Computed values

compound; symmetry; functional; calculated VBM–CBM gap [eV]; measured
silicon(IV) selenide; Ibam, No. 72; HSE06@PBE; 2.3; SiSe2 (phase not stated): band gap = 2.4 eV